Relaxed structures from a DFT study of these cases:
- a C dangling bond (backed by three Si) with added SH near the interface of SiO2 on the polar faces of 4H-SiC
- a C dangling bond (backed by three Si) near the interface of SiO2 on the polar faces of 4H-SiC

They can include metastable forms and reference structures, such as a clean host or a free molecule. Learned potentials proposed many of the starting structures, and made any amorphous part.

A periodic cell (C91H8O63SSi120, charge +1, net moment 1 μB), relaxed in r2SCAN:
283
Lattice="11.0972 0 0 -0.4268 11.089 0 -0.8096 0.6209 25.9901" pbc="T T T"
C 4.062 4.67 0.489
C 4.942 1.66 0.646
C 3.16 7.659 0.585
C 0.975 5.327 0.735
C 6.162 6.9 0.691
C 8.282 9.083 0.696
C 2.312 10.602 0.728
C 10.855 0.155 0.759
C 7.952 1.074 0.752
C 1.885 2.418 0.752
C 9.998 3.095 0.788
C 7.029 3.925 0.774
C 9.181 6.091 0.812
C 5.297 9.849 0.783
C 0.182 8.317 0.854
Si 3.631 2.929 1.226
Si 2.764 5.886 1.164
Si 5.734 5.165 1.29
Si 7.839 7.372 1.342
Si 4.871 8.119 1.323
Si 1.928 8.871 1.347
Si 7.019 10.363 1.289
Si 1.465 0.7 1.382
Si 6.588 2.208 1.363
Si 0.603 3.599 1.394
Si 8.722 4.334 1.403
Si 9.955 9.571 1.418
Si 4.031 11.078 1.359
Si 9.626 1.4 1.506
Si -0.226 6.585 1.474
C 2.75 5.873 3.115
C 6.592 2.182 3.241
C 3.62 2.927 3.155
C 5.726 5.142 3.188
C 7.88 7.348 3.218
C 4.874 8.098 3.206
C 1.908 8.835 3.227
C 7.031 10.341 3.196
C 4.03 11.064 3.237
C 1.47 0.697 3.256
C 9.6 1.419 3.333
C 0.616 3.635 3.262
C 8.732 4.389 3.262
C -0.229 6.593 3.3
C 9.999 9.556 3.273
Si 5.306 3.417 3.848
Si 2.342 4.152 3.822
Si 4.447 6.369 3.825
Si 6.587 8.598 3.837
Si 6.164 0.458 3.869
Si 3.186 1.208 3.861
Si 0.211 1.92 3.929
Si 8.293 2.66 3.9
Si 10.442 4.86 3.908
Si 7.432 5.624 3.858
Si 1.503 7.099 3.855
Si 9.576 7.834 3.901
Si 3.61 9.335 3.871
Si 0.626 10.059 3.889
Si 8.718 10.786 3.915
C 5.311 3.405 5.743
C 2.342 4.148 5.73
C 7.441 5.62 5.743
C 4.452 6.365 5.725
C 1.492 7.096 5.744
C 6.59 8.586 5.732
C 6.168 0.44 5.755
C 3.184 1.196 5.759
C 0.201 1.919 5.796
C 8.296 2.656 5.773
C 10.441 4.87 5.775
C 9.583 7.83 5.772
C 3.608 9.326 5.759
C 0.623 10.052 5.775
C 8.722 10.779 5.785
Si 1.483 0.691 6.413
Si 9.578 1.419 6.398
Si 6.583 2.16 6.386
Si 3.612 2.915 6.393
Si 0.641 3.649 6.391
Si 8.725 4.383 6.384
Si 5.727 5.133 6.368
Si 2.762 5.865 6.388
Si -0.217 6.6 6.381
Si 7.862 7.349 6.372
Si 4.884 8.087 6.378
Si 1.908 8.819 6.397
Si 10.011 9.555 6.409
Si 7.012 10.299 6.404
Si 4.036 11.048 6.399
C 5.726 5.13 8.247
C 7.862 7.35 8.242
C 1.479 0.688 8.296
C 9.576 1.41 8.264
C 6.581 2.145 8.264
C 3.613 2.904 8.288
C 0.644 3.646 8.263
C 8.73 4.376 8.254
C 2.759 5.86 8.281
C -0.213 6.6 8.251
C 4.887 8.081 8.268
C 1.907 8.814 8.282
C 10.012 9.554 8.286
C 7.014 10.297 8.29
C 4.034 11.039 8.29
Si 6.991 3.875 8.849
Si 9.162 6.131 8.838
Si 7.873 0.935 8.926
Si 4.882 1.669 8.949
Si 1.91 2.418 8.935
Si 10.039 3.124 8.863
Si 4.033 4.626 8.927
Si 1.053 5.364 8.921
Si 6.164 6.848 8.899
Si 3.189 7.582 8.925
Si 0.198 8.318 8.912
Si 8.296 9.063 8.913
Si 5.308 9.8 8.931
Si 2.331 10.54 8.925
Si -0.664 11.284 8.92
C 10.05 3.107 10.72
C 6.984 3.86 10.697
C 9.162 6.13 10.684
C 7.878 0.934 10.833
C 1.907 2.422 10.836
C 4.038 4.622 10.831
C 1.052 5.355 10.826
C 6.166 6.841 10.793
C 3.193 7.579 10.827
C 0.193 8.307 10.799
C 8.296 9.056 10.803
C 5.31 9.795 10.832
C 2.326 10.535 10.809
C -0.669 11.286 10.808
C 4.88 1.662 10.873
Si 8.731 4.366 11.119
Si 1.472 0.686 11.421
Si 5.771 5.104 11.405
Si -0.257 6.572 11.411
Si 7.882 7.31 11.403
Si 1.897 8.81 11.431
Si 10.013 9.554 11.411
Si 9.586 1.436 11.469
Si 6.605 2.174 11.465
Si 3.601 2.912 11.511
Si 0.603 3.633 11.469
Si 2.764 5.855 11.468
Si 4.902 8.07 11.476
Si 7.022 10.289 11.452
Si 4.021 11.008 11.488
C 8.737 4.344 12.842
C 1.477 0.683 13.275
C 5.815 5.085 13.284
C -0.285 6.54 13.31
C 7.901 7.276 13.296
C 1.879 8.802 13.303
C 10.016 9.564 13.279
C 7.023 10.281 13.337
C 9.583 1.457 13.447
C 6.619 2.179 13.398
C 0.563 3.632 13.418
C 2.782 5.865 13.373
C 4.919 8.058 13.416
C 4.018 10.984 13.406
C 3.583 2.926 13.47
Si 7.636 5.444 13.817
Si 8.354 2.884 13.902
Si 10.195 4.799 13.869
Si 4.553 6.302 13.94
Si 1.42 7.079 13.911
Si 9.597 7.82 13.863
Si 0.618 10.049 13.896
Si 6.169 0.425 13.969
Si 3.164 1.152 13.972
Si 0.226 1.879 14.005
Si 5.347 3.415 13.976
Si 6.662 8.53 13.978
Si 3.557 9.218 14.044
Si 8.729 10.779 13.952
Si 2.246 4.198 14.051
C 8.719 4.413 15.167
H 1.258 7.155 15.358
O 9.541 7.945 15.494
O 0.672 10.213 15.541
O 6.06 0.389 15.583
O 2.96 1.03 15.604
O 5.509 3.62 15.609
O 4.786 6.16 15.571
O 6.987 8.558 15.611
O 8.732 10.513 15.586
O 0.433 1.663 15.665
O 1.988 4.47 15.668
O 3.332 8.927 15.66
Si 1.534 0.545 16.228
Si 8.484 8.999 16.151
H 8.699 4.454 16.254
Si 5.179 4.907 16.536
Si 6.229 0.694 17.143
H 10.405 1.722 17.079
Si 2.39 5.112 17.108
O 2.428 6.728 17.109
Si 3.081 8.218 17.114
O 7.452 1.734 17.306
O 3.872 4.555 17.422
O 4.891 1.399 17.734
O 6.267 5.264 17.673
O 8.747 8.918 17.721
O 4.541 8.137 17.793
O 1.218 11.49 17.828
O 10.025 1.486 17.938
O 6.089 10.357 17.872
O 2.094 9.086 18.06
O 1.49 4.541 18.329
Si 8.611 2.092 18.372
O 8.709 3.712 18.524
Si 5.577 9.023 18.644
O 8.934 6.417 18.7
Si 8.384 7.927 18.942
Si 1.47 10.301 18.923
Si 4.548 2.165 19.12
O 6.775 8.025 19.073
O 2.972 2.51 19.207
Si 5.864 5.001 19.262
O 5.458 3.446 19.404
Si 8.681 5.014 19.486
Si 1.874 3.607 19.61
O 0.049 9.977 19.616
O 8.175 1.365 19.757
H 4.821 5.898 19.75
O 4.838 9.518 19.983
O 7.212 5.172 20.149
O 0.509 2.923 20.161
O 2.479 10.637 20.167
O 4.957 1.127 20.284
O 9.07 8.496 20.282
O 9.773 4.788 20.656
Si 4.033 10.731 20.655
Si -0.991 9.619 20.791
O 2.475 4.484 20.866
Si 8.67 1.074 21.258
Si -0.529 3.514 21.267
O 9.25 10.887 21.323
O 1.1 6.551 21.63
O 9.529 2.376 21.726
O -0.156 8.938 22.023
Si 1.681 5.109 22.127
O 7.338 0.851 22.181
O 4.468 10.645 22.218
O 0.402 4.131 22.476
Si 0.333 7.542 22.64
Si 5.582 11.512 23.023
O 10.079 6.716 23.146
O 2.539 5.362 23.475
O 5.229 1.605 23.766
O 1.405 7.76 23.846
O 8.766 4.484 24.082
O 9.764 2.178 24.338
O 4.284 3.755 24.296
O 5.039 6.103 24.272
O 6.755 8.299 24.315
O 4.028 8.383 24.287
O 2.254 10.138 24.268
O 8.588 10.645 24.278
O 6.06 10.663 24.311
O -0.005 11.493 24.272
O 2.675 1.645 24.359
Si 9.688 5.777 24.377
Si 3.701 5.198 24.592
Si 4.136 2.24 24.744
Si 2.479 8.606 24.707
Si 5.346 7.598 24.814
Si 7.289 9.791 24.835
Si 10.056 0.688 24.877
Si 1.486 11.404 24.868
Si 8.736 3.171 25.07
H 8.922 7.689 25.084
S -0.808 8.874 25.106
O 7.415 2.166 25.337
O -0.071 5.693 25.291
O 8.541 6.713 25.277
H 0.99 3.046 25.647
H 6.242 4.522 25.669
H 4.462 10.486 25.681

A periodic cell (C91H8O63SSi120, charge +2), relaxed in r2SCAN:
283
Lattice="11.0972 0 0 -0.4268 11.089 0 -0.8096 0.6209 25.9901" pbc="T T T"
C 4.061 4.671 0.486
C 4.941 1.661 0.643
C 3.162 7.66 0.581
C 7.953 1.074 0.746
C 1.885 2.42 0.749
C 0.976 5.331 0.729
C 6.161 6.9 0.688
C 8.281 9.082 0.694
C 2.313 10.604 0.724
C 10.857 0.151 0.756
C 9.998 3.094 0.785
C 7.027 3.925 0.771
C 9.179 6.09 0.805
C 0.192 8.309 0.835
C 5.296 9.85 0.78
Si 3.632 2.931 1.221
Si 2.766 5.889 1.159
Si 5.732 5.166 1.284
Si 7.837 7.371 1.337
Si 4.871 8.12 1.317
Si 1.931 8.874 1.341
Si 7.017 10.364 1.283
Si 1.465 0.7 1.377
Si 6.586 2.209 1.357
Si 0.599 3.598 1.389
Si 8.719 4.334 1.398
Si 9.946 9.573 1.414
Si 4.031 11.081 1.354
Si 9.625 1.4 1.502
Si -0.234 6.581 1.475
C 2.749 5.874 3.113
C 6.592 2.181 3.237
C 3.619 2.928 3.153
C 5.725 5.142 3.185
C 7.879 7.348 3.217
C 4.874 8.099 3.203
C 1.907 8.836 3.224
C 7.03 10.342 3.194
C 4.029 11.064 3.234
C 1.469 0.699 3.254
C 9.6 1.419 3.332
C 0.615 3.638 3.258
C 8.731 4.39 3.259
C -0.231 6.595 3.3
C 10.001 9.553 3.269
Si 5.305 3.417 3.842
Si 2.343 4.154 3.818
Si 4.447 6.37 3.82
Si 1.503 7.1 3.85
Si 6.585 8.598 3.833
Si 6.163 0.459 3.865
Si 3.186 1.209 3.856
Si 0.211 1.921 3.925
Si 8.291 2.661 3.896
Si 10.439 4.86 3.905
Si 7.429 5.624 3.854
Si 9.572 7.833 3.9
Si 3.61 9.336 3.866
Si 0.627 10.06 3.886
Si 8.715 10.788 3.91
C 5.311 3.404 5.741
C 2.342 4.148 5.729
C 7.44 5.62 5.742
C 4.452 6.365 5.723
C 1.492 7.096 5.742
C 6.589 8.586 5.73
C 6.168 0.44 5.753
C 3.184 1.196 5.757
C 0.201 1.92 5.795
C 8.296 2.656 5.771
C 10.441 4.87 5.773
C 9.583 7.831 5.773
C 3.608 9.326 5.756
C 0.623 10.053 5.774
C 8.723 10.779 5.782
Si 1.484 0.691 6.409
Si 9.579 1.421 6.394
Si 6.583 2.16 6.383
Si 3.612 2.915 6.389
Si 0.642 3.65 6.388
Si 8.724 4.384 6.38
Si 5.727 5.133 6.363
Si 2.762 5.865 6.383
Si -0.216 6.601 6.377
Si 7.862 7.349 6.369
Si 4.883 8.087 6.373
Si 1.909 8.819 6.393
Si 10.013 9.555 6.407
Si 7.012 10.298 6.4
Si 4.036 11.047 6.395
C 5.726 5.13 8.245
C -0.212 6.6 8.25
C 7.861 7.351 8.241
C 1.479 0.689 8.295
C 9.576 1.41 8.264
C 6.58 2.145 8.263
C 3.613 2.904 8.287
C 0.644 3.647 8.264
C 8.729 4.376 8.253
C 2.759 5.86 8.28
C 4.886 8.082 8.265
C 1.907 8.815 8.28
C 10.011 9.555 8.286
C 7.014 10.297 8.288
C 4.034 11.039 8.288
Si 6.991 3.874 8.847
Si 9.164 6.131 8.836
Si 7.874 0.934 8.926
Si 4.883 1.667 8.948
Si 1.912 2.417 8.935
Si 10.039 3.125 8.862
Si 4.034 4.625 8.926
Si 1.056 5.364 8.921
Si 6.164 6.847 8.897
Si 3.19 7.581 8.924
Si 0.2 8.317 8.911
Si 8.298 9.062 8.913
Si 5.309 9.799 8.929
Si 2.333 10.538 8.924
Si -0.662 11.283 8.92
C 10.051 3.105 10.725
C 6.982 3.86 10.696
C 9.161 6.131 10.683
C 7.878 0.933 10.834
C 1.907 2.422 10.836
C 4.037 4.622 10.831
C 1.052 5.355 10.827
C 6.166 6.841 10.791
C 3.193 7.58 10.827
C 0.193 8.308 10.798
C 8.296 9.056 10.803
C 5.309 9.795 10.831
C 2.326 10.536 10.808
C -0.669 11.287 10.808
C 4.879 1.662 10.873
Si 8.723 4.372 11.118
Si 1.47 0.689 11.425
Si 5.767 5.107 11.407
Si -0.26 6.574 11.415
Si 7.878 7.313 11.405
Si 1.895 8.812 11.435
Si 10.01 9.556 11.415
Si 9.582 1.437 11.477
Si 6.603 2.176 11.47
Si 3.599 2.915 11.517
Si 0.602 3.636 11.476
Si 2.762 5.858 11.473
Si 4.899 8.073 11.48
Si 7.019 10.29 11.457
Si 4.019 11.01 11.493
C 8.747 4.334 12.842
C 1.479 0.682 13.276
C 5.82 5.082 13.283
C -0.283 6.537 13.312
C 7.905 7.271 13.295
C 1.88 8.8 13.304
C 10.018 9.562 13.28
C 7.025 10.279 13.338
C 6.621 2.177 13.399
C 0.567 3.63 13.419
C 2.785 5.863 13.375
C 4.922 8.056 13.416
C 4.02 10.982 13.407
C 9.585 1.453 13.45
C 3.585 2.925 13.472
Si 7.636 5.444 13.822
Si 8.354 2.882 13.91
Si 10.197 4.799 13.876
Si 4.555 6.302 13.948
Si 1.42 7.08 13.919
Si 9.597 7.819 13.87
Si 0.618 10.05 13.903
Si 6.169 0.423 13.979
Si 3.165 1.152 13.981
Si 0.228 1.879 14.015
Si 5.348 3.416 13.985
Si 6.662 8.529 13.985
Si 8.729 10.777 13.962
Si 2.246 4.199 14.062
Si 3.557 9.217 14.053
C 8.716 4.416 15.168
H 1.255 7.155 15.365
O 9.54 7.943 15.498
O 0.672 10.215 15.544
O 6.059 0.387 15.587
O 2.961 1.027 15.608
O 5.516 3.623 15.611
O 4.794 6.159 15.572
O 6.989 8.554 15.612
O 8.732 10.508 15.59
O 0.438 1.665 15.668
O 1.981 4.473 15.671
O 3.331 8.922 15.662
Si 1.535 0.544 16.24
Si 8.485 8.996 16.163
H 8.693 4.458 16.254
Si 5.181 4.907 16.547
H 10.415 1.741 17.102
Si 2.386 5.112 17.117
O 2.428 6.727 17.106
Si 3.082 8.217 17.124
Si 6.233 0.691 17.152
O 7.458 1.729 17.302
O 3.869 4.551 17.418
O 4.894 1.395 17.738
O 6.267 5.267 17.68
O 8.747 8.914 17.728
O 4.544 8.134 17.793
O 1.218 11.49 17.835
O 10.024 1.481 17.948
O 6.094 10.35 17.87
O 2.094 9.088 18.061
O 1.487 4.538 18.334
Si 8.61 2.092 18.377
O 8.709 3.713 18.517
Si 5.578 9.02 18.65
O 8.935 6.415 18.701
Si 1.467 10.299 18.932
Si 8.384 7.922 18.951
Si 4.548 2.163 19.125
O 6.775 8.02 19.077
O 2.973 2.509 19.205
Si 5.867 4.999 19.273
O 5.46 3.444 19.401
Si 8.685 5.011 19.487
Si 1.874 3.602 19.616
O 0.045 9.973 19.616
O 8.168 1.368 19.76
H 4.822 5.895 19.758
O 4.835 9.518 19.983
O 0.511 2.915 20.166
O 7.217 5.168 20.154
O 2.476 10.635 20.174
O 4.955 1.125 20.29
O 9.068 8.493 20.29
O 9.779 4.784 20.653
Si 4.03 10.729 20.659
Si -0.994 9.619 20.794
O 2.475 4.482 20.868
Si 8.667 1.075 21.259
Si -0.528 3.51 21.27
O 9.248 10.888 21.322
O 1.099 6.551 21.628
O 9.526 2.375 21.73
O -0.156 8.943 22.026
Si 1.679 5.11 22.125
O 7.337 0.849 22.185
O 4.467 10.64 22.222
O 0.402 4.131 22.479
Si 0.331 7.543 22.635
Si 5.581 11.509 23.022
O 10.076 6.718 23.14
O 2.536 5.365 23.476
O 5.23 1.603 23.767
O 1.403 7.761 23.843
O 8.769 4.486 24.084
O 9.769 2.177 24.341
O 4.285 3.756 24.296
O 5.042 6.102 24.271
O 6.757 8.298 24.312
O 4.028 8.381 24.284
O 2.259 10.14 24.266
O 8.582 10.647 24.273
O 6.057 10.662 24.315
O -0.004 11.489 24.266
O 2.671 1.649 24.358
Si 9.681 5.786 24.373
Si 3.701 5.199 24.585
Si 4.135 2.242 24.737
Si 2.48 8.606 24.699
Si 5.348 7.598 24.807
Si 7.287 9.788 24.829
Si 10.057 0.683 24.87
Si 1.488 11.405 24.859
Si 8.737 3.17 25.064
H 8.944 7.704 25.087
S -0.813 8.874 25.101
O 7.416 2.165 25.334
O -0.074 5.719 25.294
O 8.539 6.718 25.276
H 0.99 3.048 25.644
H 6.241 4.523 25.666
H 4.463 10.486 25.678

A periodic cell (C91H8O63SSi120, charge +2), relaxed in r2SCAN:
283
Lattice="11.0972 0 0 -0.4268 11.089 0 -0.8096 0.6209 25.9901" pbc="T T T"
C 4.061 4.674 0.484
C 4.94 1.663 0.642
C 3.165 7.662 0.57
C 7.956 1.084 0.731
C 1.882 2.426 0.748
C 0.976 5.34 0.718
C 6.168 6.903 0.685
C 8.281 9.086 0.692
C 2.311 10.607 0.728
C 10.853 0.157 0.758
C 9.994 3.107 0.779
C 7.03 3.932 0.775
C 9.181 6.092 0.793
C 0.182 8.326 0.849
C 5.295 9.855 0.782
Si 3.629 2.936 1.217
Si 2.763 5.892 1.151
Si 5.733 5.171 1.28
Si 7.848 7.367 1.335
Si 4.875 8.12 1.31
Si 1.935 8.87 1.341
Si 7.017 10.372 1.278
Si 1.46 0.706 1.375
Si 6.587 2.217 1.35
Si 0.593 3.608 1.382
Si 8.719 4.351 1.414
Si 9.944 9.58 1.414
Si 4.03 11.084 1.355
Si 9.623 1.414 1.494
Si -0.244 6.577 1.47
C 2.746 5.877 3.11
C 6.59 2.182 3.235
C 3.617 2.93 3.151
C 5.723 5.144 3.185
C 7.876 7.351 3.22
C 4.871 8.101 3.2
C 1.903 8.837 3.222
C 7.028 10.345 3.192
C 4.026 11.066 3.235
C 1.466 0.702 3.254
C 9.596 1.423 3.328
C 0.612 3.643 3.256
C 8.726 4.386 3.275
C -0.236 6.599 3.3
C 9.994 9.557 3.272
Si 5.302 3.42 3.839
Si 2.338 4.157 3.813
Si 4.443 6.372 3.817
Si 1.497 7.101 3.847
Si 6.582 8.6 3.829
Si 6.159 0.461 3.862
Si 3.182 1.212 3.854
Si 0.205 1.925 3.921
Si 8.287 2.661 3.899
Si 10.433 4.863 3.906
Si 7.426 5.627 3.856
Si 9.567 7.837 3.9
Si 3.607 9.337 3.863
Si 0.62 10.063 3.882
Si 8.712 10.792 3.908
C 5.308 3.405 5.74
C 2.339 4.149 5.727
C 7.436 5.622 5.745
C 4.448 6.367 5.722
C 1.488 7.097 5.741
C 6.585 8.588 5.729
C 6.164 0.441 5.753
C 3.18 1.197 5.757
C 0.197 1.921 5.793
C 8.291 2.654 5.775
C 10.437 4.872 5.776
C 9.579 7.832 5.774
C 3.604 9.327 5.755
C 0.619 10.054 5.773
C 8.719 10.781 5.782
Si 1.48 0.692 6.407
Si 9.576 1.421 6.395
Si 6.579 2.16 6.383
Si 3.609 2.916 6.388
Si 0.639 3.651 6.387
Si 8.721 4.384 6.38
Si 5.724 5.134 6.363
Si 2.759 5.866 6.382
Si -0.219 6.602 6.377
Si 7.859 7.35 6.369
Si 4.88 8.087 6.371
Si 1.905 8.82 6.391
Si 10.009 9.556 6.405
Si 7.009 10.299 6.399
Si 4.032 11.048 6.393
C 5.721 5.13 8.245
C 7.857 7.351 8.242
C 1.474 0.689 8.294
C 9.572 1.41 8.265
C 6.575 2.144 8.264
C 3.609 2.904 8.286
C 0.64 3.647 8.264
C 8.725 4.376 8.255
C 2.755 5.86 8.279
C -0.216 6.601 8.251
C 4.882 8.082 8.265
C 1.903 8.815 8.28
C 10.007 9.555 8.286
C 7.009 10.297 8.289
C 4.03 11.039 8.288
Si 6.987 3.874 8.848
Si 9.16 6.131 8.837
Si 7.87 0.933 8.927
Si 4.879 1.667 8.949
Si 1.909 2.416 8.934
Si 10.036 3.124 8.864
Si 4.03 4.625 8.926
Si 1.052 5.363 8.921
Si 6.161 6.847 8.898
Si 3.187 7.581 8.924
Si 0.196 8.317 8.911
Si 8.294 9.062 8.914
Si 5.305 9.798 8.93
Si 2.329 10.537 8.923
Si -0.666 11.283 8.921
C 10.047 3.104 10.726
C 6.977 3.858 10.697
C 9.157 6.13 10.683
C 7.873 0.932 10.835
C 1.903 2.422 10.836
C 4.032 4.621 10.831
C 1.047 5.354 10.827
C 6.161 6.84 10.791
C 3.188 7.579 10.827
C 0.188 8.307 10.798
C 8.291 9.055 10.804
C 5.305 9.794 10.831
C 2.322 10.535 10.807
C -0.674 11.287 10.809
C 4.874 1.661 10.874
Si 8.718 4.371 11.12
Si 1.465 0.689 11.426
Si 5.762 5.106 11.408
Si -0.265 6.573 11.416
Si 7.873 7.312 11.406
Si 1.889 8.812 11.435
Si 10.005 9.555 11.417
Si 9.577 1.436 11.48
Si 6.597 2.175 11.472
Si 3.594 2.914 11.519
Si 0.597 3.635 11.477
Si 2.757 5.857 11.474
Si 4.894 8.072 11.482
Si 7.014 10.29 11.459
Si 4.013 11.009 11.495
C 8.742 4.332 12.844
C 1.474 0.68 13.276
C 5.816 5.08 13.284
C -0.287 6.535 13.312
C 7.9 7.269 13.296
C 1.876 8.798 13.304
C 10.013 9.559 13.281
C 7.021 10.276 13.34
C 6.616 2.174 13.401
C 0.562 3.627 13.419
C 2.781 5.862 13.375
C 4.918 8.054 13.416
C 4.014 10.979 13.408
C 9.58 1.45 13.453
C 3.58 2.923 13.473
Si 7.631 5.442 13.825
Si 8.349 2.881 13.913
Si 10.191 4.798 13.878
Si 1.415 7.078 13.921
Si 9.592 7.817 13.872
Si 0.613 10.049 13.904
Si 6.163 0.421 13.982
Si 3.16 1.15 13.983
Si 0.223 1.877 14.017
Si 5.343 3.414 13.988
Si 4.55 6.3 13.95
Si 6.657 8.526 13.987
Si 8.723 10.774 13.966
Si 2.24 4.198 14.064
Si 3.552 9.215 14.056
C 8.711 4.414 15.17
H 1.25 7.154 15.366
O 9.536 7.939 15.498
O 0.666 10.212 15.544
O 6.052 0.379 15.588
O 2.955 1.023 15.609
O 5.511 3.621 15.612
O 4.791 6.155 15.573
O 6.984 8.548 15.613
O 8.727 10.501 15.593
O 0.434 1.663 15.668
O 1.972 4.471 15.67
O 3.326 8.916 15.662
Si 1.529 0.541 16.243
Si 8.479 8.988 16.168
H 8.688 4.456 16.257
Si 5.175 4.904 16.55
H 10.409 1.744 17.104
Si 2.377 5.107 17.119
O 2.421 6.722 17.104
Si 3.077 8.211 17.126
Si 6.227 0.68 17.155
O 7.451 1.719 17.301
O 3.86 4.545 17.414
O 4.887 1.381 17.739
O 6.259 5.262 17.683
O 8.741 8.897 17.732
O 4.54 8.126 17.792
O 1.209 11.482 17.836
O 10.016 1.467 17.943
O 6.091 10.337 17.867
O 2.088 9.083 18.059
O 1.476 4.53 18.33
Si 8.603 2.077 18.38
O 8.699 3.698 18.523
O 8.924 6.396 18.703
Si 5.574 9.01 18.652
Si 1.457 10.29 18.933
Si 8.379 7.904 18.957
Si 4.536 2.153 19.123
O 6.769 8.011 19.082
O 2.961 2.498 19.191
Si 5.859 4.989 19.277
O 5.449 3.433 19.395
Si 8.678 4.994 19.497
Si 1.86 3.589 19.612
O 0.034 9.96 19.611
O 8.162 1.341 19.756
H 4.814 5.884 19.761
O 4.826 9.513 19.98
O 0.495 2.901 20.153
O 7.207 5.153 20.159
O 2.465 10.625 20.175
O 4.94 1.118 20.29
O 9.069 8.47 20.293
O 9.77 4.763 20.662
Si 4.019 10.72 20.66
Si -0.994 9.598 20.799
O 2.47 4.464 20.862
Si 8.659 1.05 21.259
Si -0.536 3.487 21.274
O 9.238 10.862 21.324
O 1.068 6.51 21.624
O 9.52 2.348 21.726
O -0.142 8.928 22.022
Si 1.666 5.08 22.124
O 7.324 0.828 22.177
O 4.453 10.63 22.222
O 0.409 4.084 22.475
Si 0.333 7.521 22.639
Si 5.565 11.506 23.018
O 10.069 6.749 23.178
O 2.53 5.333 23.471
O 5.211 1.608 23.746
O 1.473 7.758 23.786
O 8.82 4.473 24.034
O 9.781 2.171 24.348
O 4.303 3.763 24.308
O 5.027 6.116 24.26
O 6.763 8.315 24.301
O 4.061 8.417 24.29
O 2.253 10.145 24.274
O 6.031 10.678 24.326
O 8.564 10.652 24.273
O -0.011 11.458 24.282
O 2.661 1.661 24.36
Si 9.605 5.849 24.427
Si 3.698 5.201 24.579
Si 4.132 2.247 24.733
Si 2.506 8.607 24.678
Si 5.366 7.603 24.803
Si 7.268 9.806 24.825
Si 10.044 0.674 24.87
Si 1.487 11.414 24.864
Si 8.751 3.191 25.04
H 9.164 8.279 24.988
S -0.714 8.844 25.103
O 7.421 2.18 25.324
O -0.089 5.742 25.296
O 8.455 6.603 25.332
H 0.984 3.055 25.643
H 6.259 4.537 25.67
H 4.461 10.492 25.68
